Formula	Case	Method	Remark	Result
hydroxyl-covered wurtzite-type ZnO(0001) bearing 5.6 bridge-bonded OH groups per square nanometer	Cl atom (in AlCl2; bonded to Al) of the adsorbed product of the step O-H* + AlCl3 → O-AlCl2* + HCl, coverage 0.92 per nm²	PBEsol ΔSCF on r2SCAN+rVV10 geometries	its lab check passed, but had no case like this; the slab has an unscreened polarization field; the slab's own field lowers the top's lines by roughly 0.2 eV against the substrate's; the product may have lower forms	core-level Cl 2p3/2 binding energy (from the vacuum level of the adsorbate-free surface, calibrated to one measured line) 202.45 eV
O-precovered Ru(0001) (0.25 ML, hcp sites, 2×2)	Cl atom (in Cl4Si2; bonded to Si, and to Ru of the surface; Cl-Si 2.21 Å, Cl-surface Ru 2.53 Å) of reacted Si2Cl6 (split into Cl4Si2 (on O and Ru) and 2 × Cl (on Ru)), coverage 0.99 per nm²	RPBE ΔSCF on r2SCAN+rVV10 geometries	its lab check passed, but had no case like this; other products may be lower	core-level Cl 2p3/2 binding energy (from the Fermi level, calibrated to one measured line) 198.87 eV
bare NiAl(110)	Cl atom (bonded to W) of intact adsorbed WCl5, coverage 1.08 per nm²	r2SCAN ΔSCF on r2SCAN+rVV10 geometries	its lab check passed, but had no case like this; a charge-transfer final state, so the main line may lie higher; may include a change of magnetic state	core-level Cl 2p3/2 binding energy (from the Fermi level, calibrated to one measured line) 197.21 eV
gaseous bismuth trichloride (BiCl3)	Cl atom (bonded to Bi; one of 3 alike), isolated molecule	PBEsol ΔSCF on r2SCAN+rVV10 geometries	its lab check passed, but lacked some of these elements	core-level Cl 2p3/2 binding energy (from the vacuum level, calibrated to one measured line) 205.42 eV; core-level Cl 2p3/2 binding-energy shift (relative to Cl bonded to H in gaseous HCl) -1.97 eV
bare, unpassivated amorphous Al2O3	Cl atom (bonded to Al of the surface) of reacted HfCl4 (split into Cl3Hf (on Al and O) and Cl (on Al)), coverage 0.90 per nm²	HSE06 ΔSCF on r2SCAN+rVV10 geometries	its lab check passed, but had no case like this; one small patch, and a learned potential made the glass; other products may be lower	core-level Cl 2p3/2 binding energy (from the vacuum level of the adsorbate-free surface, calibrated to one measured line) 204.24 eV
bare RuAl(110) surface	Cl atom (in Cl3MoO; bonded to Mo, and to Al and Ru of the surface) of reacted MoOCl4 (split into Cl3MoO (on Al and Ru) and Cl (on Al and Ru)), coverage 1.00 per nm²	PBEsol ΔSCF on r2SCAN+rVV10 geometries	its lab check passed, but had no case like this; other products may be lower	core-level Cl 2p3/2 binding energy (from the Fermi level, calibrated to one measured line) 198.64 eV
hydroxylated monoclinic ZrO2(-111), with 4.5 bridging OH per nm²	Cl atom (bonded to Zr of the surface; accepting an H bond from O; one of 2 alike) of reacted SiH2Cl2 (split into SiH2 (on O) and 2 × Cl (on Zr)), coverage 0.75 per nm²	PBEsol ΔSCF on r2SCAN+rVV10 geometries	its lab check passed, but had no case like this; other products may be lower	core-level Cl 2p3/2 binding energy (from the vacuum level of the adsorbate-free surface, calibrated to one measured line) 202.35 eV
amorphous InGaZnO4 surface with OH at an areal density of 6.9 nm⁻²	Cl atom (in Cl4Ta; bonded to Ta; accepting an H bond from O; one of 2 alike) of reacted TaCl5 (split into Cl4Ta (on In and O) and Cl (on Ga)), coverage 0.86 per nm²	HSE06 ΔSCF on r2SCAN+rVV10 geometries	its lab check passed, but had no case like this; one small patch, and a learned potential made the glass; the surface is metastable, as it has a lower form; other products may be lower	core-level Cl 2p3/2 binding energy (from the vacuum level of the adsorbate-free surface, calibrated to one measured line) 203.59 eV
bare TiN(100)	Cl atom (in Cl2Hf; bonded to Hf, and to Ti of the surface; one of 2 alike) of the adsorbed product of the step HfCl3* → HfCl2* + Cl* (earlier: HfCl4 dissociates at its bond to Cl), coverage 0.86 per nm²	r2SCAN ΔSCF on r2SCAN+rVV10 geometries	its lab check passed, but had no case like this; the product may have lower forms	core-level Cl 2p3/2 binding energy (from the Fermi level, calibrated to one measured line) 199.64 eV
pristine β-Si3N4(0001)	Cl atom (in ClH2Si; bonded to Si, and to Si of the surface) of reacted SiH2Cl2 (split into ClH2Si (on N and Si) and Cl (on Si)), coverage 0.67 per nm²	HSE06 ΔSCF on r2SCAN+rVV10 geometries	its lab check passed, but had no case like this; the surface is metastable, as it has a lower form; other products may be lower	core-level Cl 2p3/2 binding energy (from the vacuum level of the adsorbate-free surface, calibrated to one measured line) 206.53 eV
clean C54-TiSi2(001) slab	Cl atom (bonded to B, and to Ti of the surface; one of 3 alike) of intact adsorbed BCl3, coverage 0.64 per nm²	PBEsol ΔSCF on r2SCAN+rVV10 geometries	its lab check passed, but had no case like this; the thin slab distorts; the surface is metastable, as it has a lower form	core-level Cl 2p3/2 binding energy (from the Fermi level, calibrated to one measured line) 199.98 eV
amorphous SiO2 surface with OH at an areal density of 4.1 nm⁻²	Cl atom (in C2H6ClSi; bonded to Si; accepting an H bond from O) of the adsorbed product of the step O-H* + SiMe3Cl → O-SiMe2Cl* + CH4, coverage 0.69 per nm²	PBEsol ΔSCF on r2SCAN+rVV10 geometries	its lab check passed, but had no case like this; one small patch, and a learned potential made the glass; the surface is metastable, as it has a lower form; the product may have lower forms	core-level Cl 2p3/2 binding energy (from the vacuum level of the adsorbate-free surface, calibrated to one measured line) 205.61 eV
bare Al(111)	Cl atom (bonded to Al, and to Al of the surface) of intact adsorbed AlMe2Cl, coverage 0.91 per nm²	PBEsol ΔSCF on r2SCAN+rVV10 geometries	its lab check passed, but had no case like this	core-level Cl 2p3/2 binding energy (from the Fermi level, calibrated to one measured line) 199.27 eV
bare Mo(110)	Cl atom (bonded to 3 Mo of the surface; one of 3 alike) of reacted SiCl4 (split into ClSi (on Mo) and 3 × Cl (on Mo)), coverage 0.89 per nm²	PBEsol ΔSCF on r2SCAN+rVV10 geometries	its lab check passed, but had no case like this; other products may be lower	core-level Cl 2p3/2 binding energy (from the Fermi level, calibrated to one measured line) 199.37 eV
Si(100)-p(2×2) (clean, buckled dimers)	Cl atom (bonded to Si of the surface; one of 2 alike) of reacted Cl2 (split into 2 × Cl (on Si)), coverage 0.85 per nm²	r2SCAN ΔSCF on r2SCAN+rVV10 geometries	other products may be lower	core-level Cl 2p3/2 binding energy (from the vacuum level of the adsorbate-free surface, calibrated to one measured line) 203.97 eV
bare MgO(100) surface	Cl atom (bonded to Si, and to Mg of the surface; one of 2 alike) of intact adsorbed SiH2Cl2, coverage 0.71 per nm²	HSE06 ΔSCF on r2SCAN+rVV10 geometries	its lab check passed, but had no case like this; a bond of the surface opens	core-level Cl 2p3/2 binding energy (from the vacuum level of the adsorbate-free surface, calibrated to one measured line) 202.94 eV
pristine Co(0001)	Cl atom (bonded to Hf, and to Co of the surface; one of 2 alike) of intact adsorbed HfCl4, coverage 1.19 per nm²	RPBE ΔSCF on r2SCAN+rVV10 geometries	its lab check passed, but had no case like this	core-level Cl 2p3/2 binding energy (from the Fermi level, calibrated to one measured line) 198.57 eV
pristine Ir(111)	Cl atom (bonded to Si) of intact adsorbed SiCl4, coverage 0.98 per nm²	r2SCAN ΔSCF on r2SCAN+rVV10 geometries	its lab check passed, but had no case like this; at best metastable, as a reacted form is lower; a charge-transfer final state, so the main line may lie higher	core-level Cl 2p3/2 binding energy (from the Fermi level, calibrated to one measured line) 198.78 eV
bare Ge(100), with buckled dimers (p(2×2))	Cl atom (in CH3AlCl; bonded to Al) of reacted AlMe2Cl (split into CH3AlCl (on Ge) and CH3 (on Ge)), coverage 0.78 per nm²	r2SCAN ΔSCF on r2SCAN+rVV10 geometries	its lab check passed, but had no case like this; other products may be lower	core-level Cl 2p3/2 binding energy (from the vacuum level of the adsorbate-free surface, calibrated to one measured line) 203.26 eV
chlorinated monoclinic HfO2(-111), with 2.3 terminal Cl and 6.9 bridging Cl per nm²	surface Cl atom (bonded to Hf; level with the surface's top heavy atom; one of 3 alike)	PBEsol ΔSCF on r2SCAN+rVV10 geometries	its lab check passed, but had no case like this	core-level Cl 2p3/2 binding energy (from the vacuum level, calibrated to one measured line) 203.88 eV
pristine Rh(111)	Cl atom (bonded to 3 Rh of the surface; one of 2 alike) of the adsorbed product of the step MoO2Cl* → MoO2* + Cl* (earlier: MoO2Cl2 dissociates at its bond to Cl), coverage 1.01 per nm²	r2SCAN ΔSCF on r2SCAN+rVV10 geometries	its lab check passed, but had no case like this; the product may have lower forms	core-level Cl 2p3/2 binding energy (from the Fermi level, calibrated to one measured line) 198.53 eV
pristine Cu(111)	Cl atom (bonded to 3 Cu of the surface; one of 3 alike) of reacted SbCl3 (split into Sb (on Cu) and 3 × Cl (on Cu)), coverage 1.14 per nm²	PBEsol ΔSCF on r2SCAN+rVV10 geometries	its lab check passed, but had no case like this; other products may be lower	core-level Cl 2p3/2 binding energy (from the Fermi level, calibrated to one measured line) 198.41 eV
H-terminated Si0.5Ge0.5(100)-(2×1) (one H per dimer atom)	Cl atom (in ClH2Si; bonded to Si) of the adsorbed product of the step Si-H* + SiH2Cl2 → Si-SiH2Cl* + HCl, coverage 0.82 per nm²	PBEsol ΔSCF on r2SCAN+rVV10 geometries	its lab check passed, but had no case like this; one random arrangement of the alloy; the product may have lower forms	core-level Cl 2p3/2 binding energy (from the vacuum level of the adsorbate-free surface, calibrated to one measured line) 204.22 eV
bare W(110)	Cl atom (in Cl3W; bonded to W) of reacted WCl5 (split into Cl3W (on W) and 2 × Cl (on W)), coverage 0.88 per nm²	RPBE ΔSCF on r2SCAN+rVV10 geometries	its lab check passed, but had no case like this; other products may be lower	core-level Cl 2p3/2 binding energy (from the Fermi level, calibrated to one measured line) 197.92 eV
SiO2 on Si(001) (model 2)	added Cl atom (bonded to 1 Si at 2.10 Å; 0.7 Å into the amorphous SiO2 from the interface) at a regular Si-Si bond with added H and Cl (charge 0; 1.0 Å into the Si from the interface) in a stack	PBEsol ΔSCF on HSE06 geometries	atoms' shifts narrowly missed their lab check; one small model of the interface	core-level Cl 2p3/2 binding energy (from the valence band maximum of Si, calibrated to one measured line) 199.21 eV
gaseous silicon dichloride (SiCl2)	Cl atom (bonded to Si; one of 2 alike), isolated molecule	PBEsol ΔSCF on r2SCAN+rVV10 geometries	-	core-level Cl 2p3/2 binding energy (from the vacuum level, calibrated to one measured line) 206.15 eV; core-level Cl 2p3/2 binding-energy shift (relative to Cl bonded to H in gaseous HCl) -1.24 eV
pristine bixbyite-type In2O3(111)	Cl atom (bonded to 3 In of the surface) of the adsorbed product of the step MoO2Cl2 → MoO2Cl* + Cl*, coverage 0.56 per nm²	PBEsol ΔSCF on r2SCAN+rVV10 geometries	its lab check passed, but had no case like this; the product may have lower forms	core-level Cl 2p3/2 binding energy (from the vacuum level of the adsorbate-free surface, calibrated to one measured line) 204.51 eV
clean Si-Co-Si trilayer-terminated CoSi2(111)	Cl atom (in Cl2W; bonded to W) of reacted WCl5 (split into Cl2W (on Co and Si), 2 × Cl (on Si) and Cl (on Co and Si)), coverage 0.91 per nm²	r2SCAN ΔSCF on r2SCAN+rVV10 geometries	its lab check passed, but had no case like this; other products may be lower	core-level Cl 2p3/2 binding energy (from the Fermi level, calibrated to one measured line) 197.95 eV
bare GaAs(110)	Cl atom (bonded to Ga of the surface) of reacted HCl (split into Cl (on Ga) and H (on As)), coverage 0.74 per nm²	PBEsol ΔSCF on r2SCAN+rVV10 geometries	its lab check passed, but had no case like this; other products may be lower	core-level Cl 2p3/2 binding energy (from the vacuum level of the adsorbate-free surface, calibrated to one measured line) 202.69 eV